Computed values

Q: What does optB88-vdW give for triclinic HgHCl (space group P1, no. 1)?
A: The calculated lowest direct band-gap energy E_dir is 2.591 eV.

Task: estimate the SCAN0 result for trigonal intermetallic CaMg₂Bi₂ (space group P3̄m1, no. 164) (biaxially strained by +0.75% in the (0001) plane).
Answer: calculated lowest direct band-gap energy E_dir 1.609 eV